Simulation summary

Sc4HfTiIr6 (space group C2/m) was studied in SG4, where its DOS within ~0.4 eV of E_F equals 0.484 states/eV per atom and its enthalpy of mixing ΔH_mix from the Cmmm end members Sc2HfIr3 and Sc2TiIr3 equals 4.347 meV atom⁻¹.

Within HLE17, La6Sc2SO (space group No. 225) is found to have a DOS within ~0.4 eV of E_F of 2.524 states/eV per atom.